Computed values

| Crystal | Space group | Method | CIE 1976 lightness | a* (CIELAB colour) | Yellowness (b*) | Colour coordinate C* (CIELAB) |
|---|---|---|---|---|---|---|
| AgAu<sub>2</sub> | Cmcm | DFT (r2SCAN) | 92 | 0.00 | 37 | 37 |
| AgPtZn<sub>4</sub> | C2/m | DFT (r2SCAN) | 84 | -1 | 7 | 7 |
| AsHgP | P-1 | r2SCAN+rVV10 | 71 | 0.00 | -6 | 6 |
| La<sub>3</sub>S<sub>8</sub>Y<sub>5</sub> | R-3m | DFT (r2SCAN) | 79 | 6 | 26 | 27 |
| K<sub>3</sub>O<sub>4</sub>Tl<sub>2</sub> | C2/c | DFT (r2SCAN) | 38 | 1 | -10 | 10 |
| As<sub>2</sub>CoHf<sub>2</sub> | P6<sub>3</sub>/mmc | DFT (r2SCAN) | 78 | 3 | 3 | 4 |
| Ag<sub>2</sub>Al<sub>2</sub>CaCu | Cmmm | DFT (r2SCAN) | 80 | -2 | 3 | 4 |
| Fe<sub>2</sub>MnV | F-43m | DFT (r2SCAN) | 81 | -3 | 4 | 5 |
| C<sub>6</sub>Nb<sub>2</sub>Sc<sub>3</sub>Ta | C2/m | DFT (r2SCAN) | 73 | -1 | 6 | 6 |
| PdZn | C2/m | DFT (r2SCAN) | 81 | 1 | 8 | 8 |
| Ni<sub>4</sub>Si<sub>2</sub>Zr | P4<sub>2</sub>/mnm | DFT (r2SCAN) | 78 | 4 | 8 | 8 |
| Ga<sub>6</sub>Ge<sub>2</sub>Pd | P-62m | DFT (r2SCAN) | 90 | 0.00 | -1 | 1 |
| CuPt<sub>5</sub>Y<sub>6</sub> | Immm | DFT (r2SCAN) | 73 | 1 | 15 | 15 |
| Eu3NPb | Pm-3m, no. 221 | r2SCAN+rVV10 | 69 | 2 | -2 | 2 |
| CCuLaMn | P4/nmm | DFT (r2SCAN) | 76 | -1 | 4 | 4 |
| Au<sub>5</sub>Mg<sub>2</sub> | C2/c | DFT (r2SCAN) | 91 | -1 | 10 | 10 |
| In<sub>2</sub>Sr<sub>5</sub> | Ibam | DFT (r2SCAN) | 80 | -1 | 2 | 2 |
| LaRuSc<sub>2</sub> | P4/mmm | DFT (r2SCAN) | 80 | -1 | 8 | 8 |
| AuMgPdSc | F-43m | DFT (r2SCAN) | 76 | 11 | 12 | 16 |
| Ga<sub>3</sub>Ge<sub>2</sub>La<sub>3</sub> | Cmcm | DFT (r2SCAN) | 74 | 2 | -3 | 3 |
| TbRe$_{2}$SiC | Cmcm | DFT (r2SCAN) | 78 | -3 | 10 | 10 |
| La<sub>2</sub>Te<sub>4</sub>Y | Imma | r2SCAN+rVV10 | 61 | -4 | 1 | 4 |
| Al<sub>11</sub>Cu<sub>9</sub>Ni<sub>4</sub> | Cmmm | DFT (r2SCAN) | 84 | 1 | -1 | 1 |
| CSi<sub>2</sub>W<sub>2</sub>Y<sub>2</sub> | C2/m | DFT (r2SCAN) | 74 | -2 | 1 | 2 |
| AsLa<sub>4</sub>OP<sub>2</sub> | Cmcm | r2SCAN+rVV10 | 63 | -2 | 1 | 2 |
| CuGa<sub>4</sub>Rh<sub>3</sub>Y<sub>2</sub> | P-4m2 | DFT (r2SCAN) | 77 | 8 | -1 | 8 |
| Cu<sub>3</sub>Ga<sub>4</sub>Y<sub>2</sub>Zn | P-4m2 | DFT (r2SCAN) | 74 | 1 | 0.00 | 1 |
| Ba<sub>4</sub>Pd<sub>3</sub> | R-3m | DFT (r2SCAN) | 72 | 1 | 3 | 4 |
| AgCaPt | Imma | DFT (r2SCAN) | 76 | 7 | -4 | 8 |
| Ag<sub>3</sub>Ba<sub>2</sub>Bi<sub>4</sub>Y | P-4m2 | r2SCAN+rVV10 | 69 | 3 | -6 | 7 |
| BaCu8Zn4 | I4/mmm | DFT (r2SCAN) | 86 | 4 | 8 | 9 |
| Au<sub>2</sub>InSc<sub>3</sub> | P4/mmm | DFT (r2SCAN) | 73 | 3 | 3 | 4 |